Computed values

Q: What does r²SCAN give for beta-gallium(III) oxide?
A: The self-trapped hole (STH) level above Ev is 1.84 eV, the STH binding energy is 0.68 eV and the depth of the self-trapped hole level on O is 1.84 eV.

Q: What does r²SCAN give for GaVO4 [I-4]?
A: The self-trapped hole (STH) level above Ev is 1.66 eV and the STH binding energy is 0.73 eV.

Q: What does r²SCAN give for K4P2O6·4H2O [Cc]?
A: The self-trapped hole (STH) level above Ev is 2.78 eV and the STH binding energy is 1.23 eV.

Task: estimate the r²SCAN result for α-strontium metasilicate.
Answer: self-trapped hole (STH) level above Ev 2.38 eV and STH binding energy 0.90 eV

Task: estimate the r²SCAN result for Ca2Ti3O8 [C2/m].
Answer: self-trapped hole (STH) level above Ev 2.05 eV, STH binding energy 0.71 eV and depth of the self-trapped hole level on O 2.05 eV

Task: estimate the r2SCAN+rVV10 result for BiAsO4 [C2/c].
Answer: self-trapped hole (STH) level above Ev 1.29 eV and STH binding energy 0.39 eV

Task: estimate the r²SCAN result for AgB3O5 [P212121].
Answer: self-trapped hole (STH) level above Ev 0.89 eV and STH binding energy 0.28 eV

Task: estimate the r²SCAN result for calcium metagermanate garnet.
Answer: self-trapped hole (STH) level above Ev 2.18 eV and STH binding energy 0.91 eV

Q: What does r²SCAN give for ordered Mg0.5Zn0.5Al2O4 [R3m]?
A: The self-trapped hole (STH) level above Ev is 1.29 eV and the STH binding energy is 0.49 eV.